| Formula | Symmetry | System | Method | Remark | Result |
|---|---|---|---|---|---|
| VMo5Ni2 | P-4m2 | - | PBEsol | - | density 9.745 g/cm³; mean distance to the nearest neighbour 2.453 Å; lattice constant a 4.819 Å; lattice constant c 4.756 Å; mean distance from V to its 14 nearest neighbours 2.785 Å; mean distance from Mo to its 14 nearest neighbours 2.789 Å |
| monoclinic MgZn$_5$S$_6$ | C2/m, No. 12 | - | r2SCAN | doubtful | mean electronic relative permittivity 7.968; long-wavelength refractive index (mean over directions) 2.823 |
| cubic InFe$_3$ | Pm-3m, No. 221 | - | PBEsol | - | elastic Debye temperature 387.0 K |
| orthorhombic SnNi$_4$Y | Cmmm, No. 65 | - | HSE06 | - | density of states within about 0.4 eV of the Fermi level 0.498 states/eV per atom |
| rhombohedral In$_3$B$_2$P$_2$Sb$_3$ | R3m, No. 160 | - | PBEsol | - | energy of formation 0.39 eV/atom |
| rhombohedral Cd$_2$CsBO$_3$Cl$_2$ | R32, No. 155 | - | LDA+U | - | mean electron mass 0.51 m_e |
| cubic AuLaNaAs | F-43m, No. 216 | - | PBEsol | - | energy of formation -0.78 eV/atom |
| triclinic C$_2$ClNO | P-1, No. 2 | - | r²SCAN+D3(BJ) | doubtful | volume 17.3 Å³/atom |
| trigonal As$_3$GaN$_4$ | P3m1, No. 156 | - | HSE06 | - | computed band gap 0.00 eV |
| tetragonal GaAlTa$_8$Ge$_2$ | P422, No. 89 | - | AM05 | - | volume 16.5 Å³/atom |
| tetragonal LaAgF$_4$ | P4/mmm, No. 123 | - | DD-RSH-CAM | - | computed smallest direct gap 7.854 eV |
| monoclinic SnCuYSe$_2$S | Cc, No. 9 | +1.2% isotropic strain within the (100) plane | r2SCAN | - | static permittivity 21.1 |